Computed values

Calculations on interstitial carbon at the asymmetric 35.4° Σ27 grain boundary (1 4̄ 1)/(1̄1 4̄ 5) in face-centred cubic copper (site 3 of 65, sorted from most to least stable with an ML potential, 1.23 solute atoms nm⁻²) with r2SCAN meta-GGA yield a min. C-Cu interatomic distance, d_min of 2.01 Å, a QTAIM (Bader) atomic charge of the C solute of -1.03 e and a C solute Voronoi volume of 7.7 Å3.